{"formula": "SnW₄S₃Se₇", "sg": "P3m1", "xc": "HSE", "calculated E_gap [eV]": 0.0}
{"formula": "tetragonal AgGaS₂", "measured": "formation enthalpy -302.8 kJ/mol (298 K, EMF)", "xc": "r2SCAN+D4", "E_form [eV atom⁻¹]": -0.7}
{"formula": "1T-HfS2", "sg": "P-3m1", "case": "+1.5% uniaxial strain along [11-20], other dimensions held", "xc": "r2SCAN+D3(BJ)", "ΔE vs. the undeformed cell [meV atom⁻¹]": 2.205, "uniaxial stress σ (positive in tension) [GPa]": 2.238}
{"formula": "HgZnSSe", "sg": "R3m", "xc": "optPBE-vdW", "V/N [A^3/atom]": 26}
{"formula": "SnPtS₃Se", "sg": "Cm", "case": "ε_[001] = +2%, uniaxial", "xc": "HSE06+D3(BJ)", "remark": "without LO-TO splitting", "highest optical phonon frequency at Γ [1/cm]": 345}
{"formula": "MnCo4Cd2In", "sg": "Pmmm", "xc": "SevenNet-l3i5 (machine-learned potential)", "remark": "doubtful: it relaxed to a cell whose proportions differ from the given one's by over 8%", "E_form [eV atom⁻¹]": 0.3}
{"formula": "RuCoNiAl3", "sg": "P4mm", "xc": "r²SCAN", "DOS near EF (about ±0.4 eV) [states/eV per atom]": 0.390, "ω_max(Γ) of the simulation cell [1/cm]": 407.9}
{"formula": "LaCuOSe", "sg": "P4/nmm", "xc": "MACE-MPA-0 (machine-learned potential)", "E_form [eV atom⁻¹]": -2.1}